DFT results

1. (110)-oriented NaCaP surface (F$\bar{4}$3m), t$_{film}$ = 19.0 Å: sX-LDA calculated band gap 1.5 eV
2. m-zirconia, Zn$_\text{Zr}$ defect, 1-in-8 replacement: MACE-MPA-0+D3(BJ) (machine-learned potential) substitution energy E$_{sub}$ 9.7 eV
3. GaPSe$_3$Te (P1): DFT-r2SCAN lattice parameter a 5.924 angstrom, b-axis length 6.105 angstrom, c lattice constant 6.287 angstrom
4. NiBi$_2$F$_8$ (C2/m), atomically thin sheet, 1-layer slab: rVV10 (remark: not the ground state) highest spin moment of any atom 1.682 Bohr magnetons